PBE gives a neutral missing Te atom (site 1 of 6) in a sheet of Bi3SbTe6 (20-atom cell) an electron affinity of 4.39 eV.
HSEsol predicts that an ultrathin sheet of PbSeO3 (lead(II) selenite) has an electron affinity of 1.85 eV.
HSE06@PBE gives the (10-10) surface of wurtzite CdTe (P63mc) (12.1 Å film) an electron affinity of 3.91 eV. As measured, CdTe (cubic, F-43m) has an electron affinity of 4.28 eV.
WC predicts that an ultrathin sheet of As2Se2S has an electron affinity of 3.77 eV.
HSE06@PBE predicts that the (001) face of ZnWO4 (zinc tungsten oxide) (P2/c, no. 13) (5.0 Å film) has an electron affinity of 3.36 eV.
PBE+D3(BJ) predicts that an ultrathin sheet of As2Se3 (arsenic(III) selenide) (C2/m, no. 12) (2 layers) has an electron affinity of 4.39 eV.
PBE+D3(BJ) gives an ultrathin sheet of ordered InSe0.5S0.5 (P-3m1, no. 164) (1 layer) (remark: doubtful) an electron affinity of 4.33 eV.
HSE06@PBE predicts that the HfNF(001) surface (P-1, no. 2) (15.9 Å film) has an electron affinity of 2.92 eV.